Computed values

At the HSE06+BSE level, AlAgGeS4 (space group I-4, No. 82) (uniaxial [001] strain of +2%, laterally clamped) shows an electron–hole binding energy of the lowest direct excitonic state of 0.459 eV, a 589 nm reflectivity of 19.58 % and a 589 nm refractive index of 2.588.
At the HSE06+BSE level, CaTiF6 (space group Fm-3m) (+2% biaxial strain in the (001) plane, other dimensions held) shows an electron–hole binding energy of the lowest direct excitonic state of 3.824 eV, a lowest dipole-allowed exciton energy of 4.344 eV and a BSE refractive index at 589 nm of 1.555.
According to HSE06+BSE, C4H8N10O8 (space group P-1, No. 2) (biaxial ε∥ = +3%, (001) plane) has an electron–hole binding energy of the lowest direct excitonic state of 2.238 eV and a lowest dipole-allowed exciton energy of 2.124 eV.
At the evGW+BSE level, NbLaSr2O6 (space group C2/m, No. 12) (remark: doubtful) shows an electron–hole binding energy of the lowest direct excitonic state of 1.012 eV, a lowest dipole-allowed exciton energy of 4.890 eV and a BSE refractive index at 589 nm of 2.045.
According to HSE06+BSE, La2CaO4 (space group Fd-3m, No. 227) (remark: doubtful) has an electron–hole binding energy of the lowest direct excitonic state of 0.593 eV and a BSE refractive index at 589 nm of 2.000.
At the HSE06+BSE level, LiBa2O2F (space group R-3m, No. 166) shows an electron–hole binding energy of the lowest direct excitonic state of 1.210 eV, a lowest dipole-allowed exciton energy of 3.828 eV and a BSE refractive index at 589 nm of 1.836.
At the G0W0+BSE level, CCl2F2 (space group Fdd2) shows an electron–hole binding energy of the lowest direct excitonic state of 3.421 eV, a lowest dipole-allowed exciton energy of 9.124 eV and a BSE refractive index at 589 nm of 1.523.
At the HSE06+BSE level, BNH5Br (space group Cmc21) shows an electron–hole binding energy of the lowest direct excitonic state of 1.566 eV, a lowest dipole-allowed exciton energy of 5.066 eV, an absorption edge at α = 10 μm⁻¹ of 5.429 eV, a 589 nm reflectivity of 7.894 % and a 589 nm refractive index of 1.782.
According to HSE06+BSE, CCl4 (space group Cmc21, No. 36) has an electron–hole binding energy of the lowest direct excitonic state of 3.027 eV and a BSE refractive index at 589 nm of 1.712.
According to HSE06+BSE, SiS2 (space group P-3m1) (on the lattice of SiSe2) has an electron–hole binding energy of the lowest direct excitonic state of 0.395 eV.
According to HSE06+BSE, M'-LuTaO4 (space group P2/c) (+1.5% biaxial strain in the (010) plane) (remark: doubtful) has an electron–hole binding energy of the lowest direct excitonic state of 1.041 eV and a lowest dipole-allowed exciton energy of 5.127 eV.
In the lab, CH4N2S (P21/c) shows a refractive index of 1.546 (at 589 nm, least principal value, 298 K). According to HSE06+BSE, CH4N2S (space group P21/c) has an electron–hole binding energy of the lowest direct excitonic state of 2.440 eV, a lowest dipole-allowed exciton energy of 4.665 eV and a BSE refractive index at 589 nm of 1.796.